DFT results

DFT-r2SCAN gives Sc3Ag intermetallic (Imma) a volume per atom of 22 Å³ per atom. r2SCAN+U predicts that NiSi2O5 (C2/c) has a volume per atom of 12 Å³ per atom. DFT-r2SCAN gives SnZnAu3Fe3Mo (P4mm) a volume per atom of 16 Å³ per atom. DFT-r2SCAN predicts that ZrFeAl4 (P4/mmm) has a volume per atom of 16 Å³ per atom. DFT-r2SCAN gives GaTiN2 (P3m1) a volume per atom of 11 Å³ per atom. DFT-r2SCAN predicts that NbGe6 (niobium germanide) (Cmcm) has a volume per atom of 20 Å³ per atom. DFT-r2SCAN gives LuAl3O6 (lutetium aluminum oxide) (P4/nmm) a volume per atom of 12 Å³ per atom. DFT-r2SCAN predicts that Th2N2Se (P-3m1) has a volume per atom of 20 Å³ per atom. DFT-r2SCAN gives TiTaC (P3m1) a volume per atom of 13 Å³ per atom. DFT-r2SCAN predicts that Co3Si (Fm-3m) has a volume per atom of 11 Å³ per atom. DFT-r2SCAN gives ZrTa3Fe7Co intermetallic (P3m1) a volume per atom of 14 Å³ per atom. r2SCAN+U+rVV10 predicts that Cu4PtO5 (C2/m) has a volume per atom of 11 Å³ per atom. DFT-r2SCAN predicts that MgTi2Au intermetallic (P4/mmm) has a volume per atom of 18 Å³ per atom. DFT-r2SCAN gives BaCaPd2O5 (barium calcium palladium oxide) (P-1) a volume per atom of 15 Å³ per atom. DFT-r2SCAN gives Y2MnCo8Cu intermetallic (P-6m2) a volume per atom of 14 Å³ per atom. DFT-r2SCAN predicts that Ba5NiO2 (barium nickel oxide) (I4/mmm) has a volume per atom of 43 Å³ per atom. DFT-r2SCAN predicts that AlGe3N5 (C2/m) has a volume per atom of 13 Å³ per atom. DFT-r2SCAN gives Y3ZrO6 (yttrium zirconium oxide) (R-3) a volume per atom of 14 Å³ per atom. DFT-r2SCAN predicts that ScPd2Al intermetallic (P6_3/mmc) has a volume per atom of 17 Å³ per atom. r2SCAN+U predicts that AgV2O5 (silver vanadium oxide) (C2) has a volume per atom of 14 Å³ per atom. DFT-r2SCAN gives Zr3NS4O17F5 (P1) a volume per atom of 15 Å³ per atom. DFT-r2SCAN gives InZrN (indium zirconium nitride) (P4/nmm) a volume per atom of 18 Å³ per atom. r2SCAN+rVV10 predicts that VTeF (R-3m) has a volume per atom of 19 Å³ per atom. DFT-r2SCAN gives Pd6Cu7 intermetallic (P6_3/mmc) a volume per atom of 13 Å³ per atom.